First-principles data

Compound  Space group  Method  Remark  Excess enthalpy over a mechanical mixture of P4mm ZrVCu₂Ga₄ and P4mm ZrVAg₂Ga₄ [meV atom⁻¹]
ZrVCuAgGa₄  Pmm2  r²SCAN+D3(BJ)-ATM  doubtful: it includes the strain energy of another functional's geometry  33.52